DFT results

With r2SCAN, we obtain for a (100) slab of Al5Ag (C2/m) (21.0 Å thick film) (remark: doubtful) a density of states within about 0.2 eV of the Fermi level of 0.361 states/eV per atom. With PBE, we obtain for a (110) slab of Al2NiCo (P4/mmm) (6.1 Å thick film) a density of states within about 0.2 eV of the Fermi level of 0.572 states/eV per atom, a spin polarisation near the Fermi level of 5.01 % and a largest spin moment on one atom of 0.305 μB. With PBE, we obtain for a (110) slab of alpha′-FeCo (7.9 Å thick film) a density of states within about 0.2 eV of the Fermi level of 0.668 states/eV per atom, a spin polarisation near the Fermi level of -58.50 % and a largest spin moment on one atom of 2.841 μB. Calculations on an ultrathin sheet of TiSeTe (R3m) (N = 3 layers) with LDA (remark: doubtful) yield a density of states within about 0.2 eV of the Fermi level of 0.488 states/eV per atom.